- CoCuTiW [Pmmm, no. 47], ε = +2% along [001], all other strain components zero: DFT-HSE06 calculated electronic band gap 0.00 eV
- KNa2P [Immm, no. 71]: DFT-PBEsol (remark: doubtful) total (electronic + ionic) dielectric constant 18.1